DFT results

transition-state theory on r2SCAN+rVV10 predicts that the reaction MoOCl4 → MoOCl4* (with its Mo=O added across a bond of the surface's Si, which opens) on (101) face of α-cristobalite (SiO<sub>2</sub>) bearing 4.9 chlorine atoms per square nanometer (1.63 nm² cell, gas at 10 Pa) (remark: this method missed its lab check on sticking probabilities; the product can fall back, so it assumes a further step that takes 1 s; with estimated vibrations) has a log10 of the site-normalised net rate (s⁻¹) at 150 °C, parallel reactions not considered of -32.5, a log10 of the site-normalised net rate (s⁻¹) at 250 °C, parallel reactions not considered of -28.9, a log10 of the site-normalised net rate (s⁻¹) at 350 °C, parallel reactions not considered of -26.5 and a log10 of the site-normalised net rate (s⁻¹) at 450 °C, parallel reactions not considered of -24.7.
transition-state theory on rev-vdW-DF2//r2SCAN+rVV10 predicts that the reaction Mo(CO)6 → Mo(CO)5* + CO* at a full inhibitor layer of (dimethylamino)dimethyl(octyl)silane (bound by SiMe2(nOct)(NMe2) → SiC11H26N* + CH3*; 1.3 per nm²), less one molecule per cell, on clean (110) surface of tungsten (1.48 nm² cell, gas at 10 Pa) (remark: not checked against measurements; an upper limit; with estimated vibrations) has a log10 of the site-normalised net rate (s⁻¹) at 150 °C, parallel reactions not considered of 4.2, a log10 of the site-normalised net rate (s⁻¹) at 250 °C, parallel reactions not considered of 4.2 and a log10 of the site-normalised net rate (s⁻¹) at 350 °C, parallel reactions not considered of 4.1.
transition-state theory on optB88-vdW//r2SCAN+rVV10 gives the reaction [C5H4N]* + Ru(tmm)(CO)3 → [C5H4N]Ru(tmm)(CO)2* + CO (Ru(tmm)(CO)3 = tricarbonyl(trimethylenemethane)ruthenium) at a full inhibitor layer of pyridine (bound by pyridine → C5H4N* + ½ H2; 4.7 per nm²), less one molecule per cell, on bare Cu(111) (1.48 nm² cell, gas at 10 Pa) (remark: not checked against measurements; from a constrained structure, not a true saddle; the final products' energy is unknown; with estimated vibrations) a log10 of the site-normalised net rate (s⁻¹) at 150 °C, parallel reactions not considered of -30.5, a log10 of the site-normalised net rate (s⁻¹) at 250 °C, parallel reactions not considered of -24.9 and a log10 of the site-normalised net rate (s⁻¹) at 350 °C, parallel reactions not considered of -21.0.
transition-state theory on rev-vdW-DF2//r2SCAN+rVV10 predicts that the reaction [C4H9S]* + Ru(EtCp)(NC4H4) → EtCp* + [C4H9S]Ru(NC4H4) (Ru(EtCp)(NC4H4) = (ethylcyclopentadienyl)(pyrrolyl)ruthenium) at a full inhibitor layer of butanethiol (bound by BuSH → C4H9S* + ½ H2; 5.6 per nm²), less one molecule per cell, on bare TiN(100) slab (1.78 nm² cell, gas at 10 Pa) (remark: not checked against measurements; from a constrained structure, not a true saddle; its electronic state is in doubt; the final products' energy is unknown; the reference layer relaxed to a lower form; with estimated vibrations) has a log10 of the site-normalised net rate (s⁻¹) at 150 °C, parallel reactions not considered of -50.9, a log10 of the site-normalised net rate (s⁻¹) at 250 °C, parallel reactions not considered of -41.4 and a log10 of the site-normalised net rate (s⁻¹) at 350 °C, parallel reactions not considered of -34.9.